Simulation summary

ωB97M-V//ωB97X-D3(BJ) predicts that the electron-attachment-induced fragmentation of vapor-phase HNC into NH⁻ and neutral C (parent molecule: hydrogen isocyanide) (remark: not checked against measurements) has a thermochemical onset at 0 K of 8.82 eV. rev-vdW-DF2 gives cyclo[CH(SiCl)CHCHCHCH]* → cyclo[CH(Si)CHCHCHCH]* + Cl* on Si-terminated tetragonal MoSi$_2$(112) (remark: not checked against measurements; the surface itself rearranges) a ΔE$_{rxn}$ (species adsorbed separately) of -0.13 eV. r2SCAN-D4//ωB97X-D3(BJ) gives the gas-phase dissociative electron attachment e⁻ + 1-C6H12 → CH3CH2CHCH2CHCH2⁻ + H (parent molecule: 1-hexene) (remark: not checked against measurements) a thermochemical onset at 0 K of 3.92 eV. HSE06 on r2SCAN geometries predicts that Ge (Fd-3m) substitutionally doped with 1.4×10²¹ cm⁻³ Bi (3.12 at.%) (non-SOC calculation, ordered array of neutral impurities, host at its undoped r2SCAN lattice constants, conduction band edge defined at L) (remark: this method missed its lab check; the band edge that is followed isn't the host's outermost in this method) has a calculated electron-induced band gap change in the pristine host (jellium model, equal carrier density) of -0.025 eV. ωB97M-V//ωB97X-D3(BJ) gives gaseous CoCp (name: (cyclopentadienyl)cobalt) (remark: a structure keeps a stray imaginary mode) an E(anion, optimized) − E(anion, neutral geometry) of -0.04 eV. ωB97X-D3(BJ) predicts that gaseous InMe2(OiPr) (name: isopropoxodimethylindium) has a Hirshfeld charge on In of 0.64 e, a q$_{Hirshfeld}$ per Me ligand of -0.16 e and a Hirshfeld charge q(OiPr) of -0.33 e. HSE06 on r2SCAN+rVV10 geometries predicts that wurtzite Al0.75Sc0.25N with B on 8.33% of the cation sites ((0001) film at +3% biaxial strain, one quasi-random Al32Sc12B4N48 cell) (remark: this method missed its lab check) has a calculated band gap E$_g$ (counting any defect levels) of 3.10 eV. r2SCAN with half a core hole predicts that an O atom (neighbours Ga at 1.79 Å (which has 4 O), Zn at 1.90 Å (4 O), Zn at 1.92 Å (4 O)) in reduced-density amorphous InGaZnO$_4$ (ρ = 4.75 g cm⁻³) (undefected host, quenched structure no. 4, broadening width 1 eV, energies corrected to reproduce the experimental peak in ZnO) (remark: such values missed their lab check; a learned potential made the glass) has an O K-edge absorption onset at a cross section of 0.25 Mb of 532.08 eV, a normalized first moment of the O K-edge XAS spectrum over 528–548 eV of 539.26 eV, an energy position of peak 1 of 3 in the O K-edge X-ray absorption near-edge structure of 537.4 eV, an O K-edge XAS peak position (peak 2 of 3) of 541.2 eV and a position of the 3rd of 3 oxygen K-edge X-ray absorption peaks of 546.1 eV. ωB97X-D3(BJ) predicts that gaseous SiCl2(OH2)⁻ (doublet, in loosely held pieces, anion of: aquadichlorosilicon) has a ZPE correction of 0.719 eV, a minimum harmonic frequency ω$_{min}$ of 29 cm⁻¹ and a highest vibrational frequency in the harmonic approximation of 3833 cm⁻¹. ωB97M-V//ωB97X-D3(BJ) predicts that gaseous SnCl3(NH2) (name: amidotrichlorotin) has a chlorine 3p content of the orbital containing the added electron in the relaxed negative ion of 41 %, a tin 5s content of the orbital containing the added electron in the relaxed negative ion of 31 %, a tin 5p content of the orbital containing the added electron in the relaxed negative ion of 20 % and a r$_{rms}$ (added-electron orbital, anion at its optimized geometry) of 2.2 Å. r2SCAN+rVV10 gives a shorted capacitor of tetragonal (P4mm) KNbO3 (001) between Al(001) electrodes (16 cation planes thick, ending in NbO2 below and KO above, fcc Al strained to fit the film, abrupt single-domain model) (remark: not checked against measurements; an electrode reconstructed; sensitive to the k-mesh; carriers spilled into the film in r2SCAN+rVV10, so barriers and fields reflect a pinned band edge, not the interface; such voltages were far off in lab checks, mostly with the wrong sign) a (φ$_n$^top − φ$_n$^bottom)/e at zero displacement field of 0.25 V. binary-encounter-Bethe (BEB) theory on Hartree-Fock orbitals with an ωB97M-V threshold predicts that gaseous MoCpH2 (name: (cyclopentadienyl)dihydridomolybdenum) (remark: not checked against measurements; Hartree-Fock's electronic state may differ from DFT's) has a maximum total electron-impact ionization cross section of 16.2 Å² and an electron energy at the peak of the ionisation cross section of 72 eV.